DFT results

Q: What does rev-vdW-DF2 give for the band of the antisymmetric Si-O stretch of O bonded to Mg and two Si (one mode per cell) at the reacting site after the step Mg-O-H* + HfCl4 → Mg-O-HfCl3* + HCl (earlier: MgCp2 binds at O-H and loses Cp as CpH, then H2O replaces the grafted group's Cp with OH, releasing CpH) on OH-terminated α-cristobalite SiO<sub>2</sub>(101) with 4.9 single Si-OH groups per nm² (lateral cell size 1.6 nm²) (remark: not checked against measurements; the product may have lower forms)?
A: The I<sub>IR</sub> per cell (E ⊥ surface) is 31 km/mol.